With rev-vdW-DF2, we obtain for the band of the C-H stretch of CH3 bonded to N (the higher in wavenumber of 2 such; 2 modes per cell) at the reacting site after the step N-H* + SiMe2(NMe2)2 → N-SiMe2(NMe2)* + HNMe2 on β-Si3N4(0001) (NH2: 6.0 nm⁻², NH: 6.0 nm⁻²) (lateral cell size 1.5 nm²) (remark: not checked against measurements; the product may have lower forms) an absolute IR intensity A per cell (E-field perpendicular to the surface) of 3.6 km/mol.

Calculations on the band of the rock of NH2 bonded to Si (mixed with the motion of the slab's own bonds; 3 modes per cell) at the reacting site before the step N-H* + Hf(NEtMe)4 → N-Hf(NEtMe)3* + HNEtMe on low-cristobalite SiO2(101) (NH2 coverage: 4.9 nm⁻²) (lateral cell size 1.6 nm²) with PBEsol (remark: not checked against measurements; one of several forms of this termination; rough, from few k-points) yield an absolute IR intensity A per cell (E ∥ surface, both directions summed) of 450 km/mol.

With PBEsol, we obtain for the band of the Si-H stretch of SiH bonded to three Si (2 modes per cell) at the reacting site after the step Si-H* + Hf(NEtMe)4 → Si-Hf(NEtMe)3* + HNEtMe on H-passivated Si(100)-2×1 surface made up of H–Si–Si–H dimers (lateral cell size 1.2 nm²) (remark: not checked against measurements; the product may have lower forms) an absolute IR intensity A per cell (E-field perpendicular to the surface) of 22 km/mol.

With PBEsol, we obtain for the band of the skeletal bend at Mo bonded to Cl and three O (mixed with the skeletal bend at Ge bonded to three Ge and O; the lower in wavenumber of 2 such; one mode per cell) at the reacting site after the step O-H* + MoO2Cl2 → O-MoO2Cl* + HCl on Ge(100)-(2×1) surface made up of H–Ge–Ge–OH dimers with all OH groups on one side of the row (lateral cell size 1.3 nm²) (remark: not checked against measurements; the product may have lower forms) an absolute IR intensity A per cell (E-field perpendicular to the surface) of 0.3 km/mol.

With PBEsol, we obtain for the band of the Al-F stretch of F bonded to Al (mixed with the motion of the slab's own bonds; 7 modes per cell) on fluorinated α-Al2O3(0001), with 5.1 terminal F and 5.1 bridging F per nm² (lateral cell size 1.4 nm²) (remark: not checked against measurements) an absolute IR intensity A per cell (E-field perpendicular to the surface) of 480 km/mol.

Calculations on the band of the antisymmetric Al-N stretch of N bonded to two Al and Mo (mixed with the skeletal bend at Mo bonded to Cl, N and two O; one mode per cell) at the reacting site after the step MoO2Cl2 → MoO2Cl* + Cl* on bare AlN(10-10) (lateral cell size 0.9 nm²) with r2SCAN+rVV10 (remark: not checked against measurements; the product may have lower forms) yield an absolute IR intensity A per cell (E-field perpendicular to the surface) of 0.0 km/mol.

With PBEsol, we obtain for the band of the rock of NH2 bonded to two Hf (4 modes per cell) on aminated monoclinic HfO2(001), with 3.8 bridging NH2 and 3.8 bridging OH per nm² (1.1 nm² cell) (remark: not checked against measurements; rough, from few k-points) an absolute IR intensity A per cell (E ∥ surface, both directions summed) of 95 km/mol.

Calculations on the band of the skeletal bend at CH bonded to two C and Ru (mixed with the skeletal bend at C bonded to two C and N; 2 modes per cell) at the reacting site after the step aniline → NHPh* + H* (aniline dissociates at a bond to H) on bare Ru(0001) (1.0 nm² cell) with rev-vdW-DF2 (remark: not checked against measurements; the product may have lower forms) yield an absolute IR intensity A per cell (E-field perpendicular to the surface) of 0.3 km/mol.

Calculations on the band of the antisymmetric Pt-O stretch of O bonded to three Pt (8 modes per cell) on Pt(111), with a quarter layer of O in fcc hollows (2×2) (1.1 nm² cell) with PBEsol (remark: not checked against measurements) yield an absolute IR intensity A per cell (E-field perpendicular to the surface) of 0.0 km/mol.